According to rev-vdW-DF2, the reaction Ti(CH3)Cl3* + H* → TiCl3* + CH4* on Al-terminated γ-TiAl(110) (remark: this method missed its lab check; a much lower path may exist) has an activation barrier from the separately adsorbed reactants of 1.46 eV. At the transition-state theory on optB88-vdW//r2SCAN+rVV10 level, the reaction O-[C4H12NSi]* + WF6 → O-WF5* + [C4H12NSi]F at a full inhibitor layer of bis(dimethylamino)dimethylsilane (bound by SiMe2(NMe2)2 + H* → SiC4H12N* + C2H7N; 1.8 per nm²), less one molecule per cell, on amorphous Al2O3 with 7.2 OH per nm² (1.11 nm² cell, gas at 10 Pa) (remark: not checked against measurements; an unconfirmed saddle; one patch of a glass that a learned potential made; other bonds change too; the slab has a lower form; with estimated vibrations) shows a log10 of the net rate per site in s⁻¹, ignoring competing reactions (250 °C) of 1.0, a log10 of the net rate per site in s⁻¹, ignoring competing reactions (400 °C) of 0.5 and a log10 of the net rate per site in s⁻¹, ignoring competing reactions (550 °C) of 0.2. At the r2SCAN-D4//ωB97X-D3(BJ) level, the gas-phase dissociative ionization e⁻ + TiMeCl3 → TiCl3⁺ + CH3 + 2 e⁻ (remark: not checked against measurements) shows a thermochemical threshold energy at 0 K of 10.96 eV. According to HSE, interstitial Co in 4H-SiC in P63mc (in its lowest form at each charge) (remark: not checked against measurements) has a relaxation volume (charge -1, Fermi level at the valence band top) of 7.7 Å³, a relaxation volume (charge -1, Fermi level at the conduction band bottom) of 7.3 Å³, a slope of the formation energy with tensile biaxial strain in the (001) plane (charge -1, Fermi level at the valence band top) of -163 meV/% and a slope of the formation energy with tensile strain under uniaxial stress along [100] (charge -1, Fermi level at the valence band top) of -65 meV/%. According to HSE06 on r2SCAN geometries, an In atom (bonded to 6 O; 3.98 Å from the defect) at an O vacancy (charge +2; the missing O was bonded to 1 In, 1 Ga and 2 Zn; nearest metals Zn at 2.3 Å, In at 2.7 Å, Zn at 2.7 Å, Ga at 2.9 Å and Ga at 3.3 Å) in amorphous multicomponent oxide with In, Ga and Zn cations in a mole ratio of 3:1:2 (remark: such values missed their lab check, which had only other elements; a learned potential made the glass) has a quadrupole coupling C_Q of ¹¹⁵In of 320 MHz. According to optB88-vdW//r2SCAN+rVV10, the reaction [C2H5O]* + HfCl4 → Cl* + [C2H5O]HfCl3 at a full inhibitor layer of ethanol (bound by EtOH → C2H5O* + ½ H2; 5.9 per nm²) on bare Mo(110) surface (in-plane cell area 1.54 nm²) (remark: not checked against measurements) has a reaction energy (from the separated reactants to the adsorbed products) of -1.33 eV. According to HSE06 on r2SCAN+rVV10 geometries, Sc-doped polar orthorhombic ZrO2 (Pca2₁) with Sc on 6.25% of cation sites and charge-compensating vacancies on 1.56% of O sites ((111)-oriented film at +3% epitaxial strain, biaxial, one Zr30Sc2O63 special quasirandom structure, uniform switching through the Pbcm phase, oxygen ions passing through the cation planes) (remark: not checked against measurements; the polar phase is strongly distorted) has a switching barrier of 187.5 meV per formula unit. At the ωB97M-V//r2SCAN+rVV10 level, the reaction Ga* + 3 F* + 3 HCOOH(g) → Ga vacancy + Ga(HCOO)3(g) + 3 HF(g) at a top Ga atom (originally bonded to 3 F and 2 O) on fluorinated β-Ga2O3(010), with 11.6 F per nm² (1.37 nm² cell) (remark: r2SCAN+rVV10 missed its lab check on which materials etch; the surface is metastable, as it has a lower form) shows an overall reaction energy per atom removed of 4.25 eV. At the transition-state theory on rev-vdW-DF2//r2SCAN+rVV10 level, tetrakis(dimethylamido)hafnium adsorbed on a full inhibitor layer of ethanol (bound by EtOH → C2H5O* + ½ H2; 5.7 per nm²) on bare Ru(0001) surface (supercell area 1.57 nm², p_gas = 10 Pa) (remark: not checked against measurements; with estimated vibrations) shows a log10 of the equilibrium fractional coverage by the intact molecule, ignoring reactions (250 °C) of -10.9. According to r2SCAN+rVV10, the reaction Si-O + NH3 → Si-NH2 + H-O of one molecule with one Si-O bond in organosilicate glass (SiCOH) with CH2 as a quarter of its bridges (modelled as Si32C16O48H32) (at one 1.62 Å bond picked for a low transition state, with the attacked Si bonded to 4 O, and the leaving O to 2 Si at an angle of 135° to the bond, in the product) (remark: the glass is a bond-switching model) has a distance from the attacked Si to the leaving O of 3.17 Å, a distance from the attacked Si to the molecule's N of 1.71 Å, a distance from the molecule's N to the transferred H of 1.71 Å and a distance from the leaving O to the transferred H of 0.99 Å. At the HSE06 on r2SCAN geometries level, an In atom (bonded to 4 O and 1 H; to 5 O without the defect; 2.06 Å from the defect) at an O vacancy holding one H (charge +1; as H on metal; the missing O was bonded to 2 In and 1 Zn; nearest metals In at 2.0 Å, Zn at 2.1 Å, In at 2.1 Å, Ga at 3.5 Å and In at 3.5 Å) in amorphous multicomponent oxide with In, Ga and Zn cations in a mole ratio of 4:2:3 (remark: such values missed their lab check, which had only other elements; a learned potential made the glass) shows a quadrupole coupling C_Q of ¹¹⁵In of 168 MHz. At the RPBE level, W(110) with 25% of its top-layer atoms replaced by Pt (remark: the added element's arrangement is assumed) shows a work function of 4.6 eV. At the HSE06 on r2SCAN geometries level, an O atom (bonded to 1 In, 1 Ga and 2 Zn; 2.88 Å from the defect) at interstitial H (charge -1; as H on metal; nearest metals Zn at 1.7 Å, Ga at 1.7 Å, Zn at 2.3 Å, Zn at 2.7 Å and Ga at 3.1 Å) in amorphous multicomponent oxide with In, Ga and Zn cations in a mole ratio of 4:1:1 (remark: such values missed their lab check; a learned potential made the glass; usually not the lowest form at this charge) shows a quadrupole coupling C_Q of ¹⁷O of 3.50 MHz. At the RPBE//rev-vdW-DF2 level, CCHCHC(C)CC on the (211) surface of iridium (remark: the same calculation in rev-vdW-DF2 missed its lab check) shows a formation energy (against CH4(g) and H2(g)) of 10.08 eV. According to r²SCAN, Bi-doped 3C-SiC (F-43m, 7.6×10²⁰ cm⁻³, 1.56% of Si sites substituted) (neutral dopants arranged periodically, fixed undoped r2SCAN cell, without spin-orbit interaction) (remark: not checked against measurements) has a band velocity relative to the undoped band's (corrected for the array's band folding, at the Fermi surface) of 0.99, a spectral weight kept by the unfolded band (at the Fermi surface) of 99 %, a share of the band on Bi (at the Fermi surface) of 2.8 % and a share of the band on the replaced atom before doping (at the Fermi surface) of 1.1 %. At the GGA-PBEsol level, Ce-doped m-Hf0.5Zr0.5O2 (P21/c), 6.25 cat% Ce (ε_xx = ε_yy = +3% referred to the polar phase's (001) plane, this phase's own lowest-energy orientation, one SQS realization, Hf15Zr15Ce2O64) (remark: not checked against measurements) shows a computed band gap (counting any defect levels) of 2.2 eV. According to transition-state theory with Eckart tunneling on ωB97M-V//ωB97X-D3(BJ), the gas-phase protolysis Ru(EtCp)(dmpd) + N2H4 → Ru(NH2NH)(dmpd) + EtCpH (EtCpH: 1-ethylcyclopentadiene, dmpd: 2,4-dimethylpentadienyl) (remark: this method missed its lab check on rates; part of the path wasn't followed, so the barrier may be higher) has a log10 of the reaction probability per collision (100 °C, high-pressure limit) of -29.0, a log10 of the reaction probability per collision (200 °C, high-pressure limit) of -24.2, a log10 of the reaction probability per collision (300 °C, high-pressure limit) of -21.0 and a log10 of the reaction probability per collision (400 °C, high-pressure limit) of -18.8. According to HSE06 (relaxed in HSE06), N_O in a-InGaZnO4 (parent site O, CN = 3: Ga (1.86 Å), Zn (1.97 Å), In (2.21 Å)) (remark: a learned potential made the glass; not checked against measurements, and a related check on crystals missed; one site in one model) has an effective correlation energy U of -0.54 eV. At the binary-encounter-Bethe (BEB) theory on Hartree-Fock orbitals with an ωB97M-V threshold level, gaseous CrF4 (name: chromium tetrafluoride) (remark: not checked against measurements; its ionization threshold is unsure; Hartree-Fock's electronic state may differ from DFT's) shows an electron-impact ionization rate coefficient (Maxwellian electrons, kT = 2 eV) of 1.2e-17 m³/s, an electron-impact ionization rate coefficient (Maxwellian electrons, kT = 3 eV) of 1.8e-16 m³/s, an electron-impact ionization rate coefficient (Maxwellian electrons, kT = 5 eV) of 2.3e-15 m³/s and an electron-impact ionization rate coefficient (Maxwellian electrons, kT = 10 eV) of 2.1e-14 m³/s. At the r²SCAN level, polar orthorhombic (Pca21) HfO2 with Sm on 12.5% of the cation sites and compensating vacancies on 3.12% of the O sites (stress-free, one quasi-random Hf28Sm4O62 cell, single domain, axis 1 the long one and 3 along the polarization as counted from fluorite) (remark: not checked against measurements) shows an elastic constant C11 of 320 GPa, an elastic constant C22 of 371 GPa, an elastic constant C33 of 375 GPa, an elastic constant C23 of 130 GPa, an elastic constant C13 of 107 GPa and an elastic constant C12 of 137 GPa. At the r2SCAN+rVV10 level, Mg and Zr co-doped wurtzite AlN (8.33% and 8.33% of cation sites, respectively) (film orientation (0001), +3% biaxial strain, Al40Mg4Zr4N48 simulation cell, one quasi-random structure) shows a density of 3.394 g/cm³, an effective polar phonon frequency (perpendicular to c) of 595 cm-1 and an effective polar phonon frequency (along c) of 501 cm-1. At the TASK level, O vacancy with added N near the amorphous Al2O3/amorphous InGa3Zn2O8 interface (depth in a-InGa3Zn2O8 = 1.1 Å, relative to interface 1) (remark: one site in one model; a metastable level in HSE06; the glass itself may hold the carrier; the same calculation in HSE06 missed its lab check) shows a transition level above valence band of amorphous InGa3Zn2O8 (0/-1) of 0.56 eV. At the HSE level, interstitial H near the interface of amorphous SiO2 on amorphous InGaZnO4 (model 2) (3.5 Å into the amorphous InGaZnO4 from interface 2, bonded to 1 O at charge +1, bonded to 1 Ga + 1 In at charge -1, Fermi level at the VBM of amorphous InGaZnO4, against H2 molecules) (remark: one site in one model; not converged with the cell's size; not checked against measurements) shows a formation energy (charge -1) of 3.80 eV. According to r2SCAN-D4//ωB97X-D3(BJ), the gas-phase formation of Sn(HCOO)Cl and HCl from SnCl2 and HCOOH by protonolysis (remark: the same calculation in ωB97M-V missed its lab check on activation energies; the saddle lies below the separated products) has an activation enthalpy at 298 K (from separated reactants, singlet path) of -6.3 kJ/mol.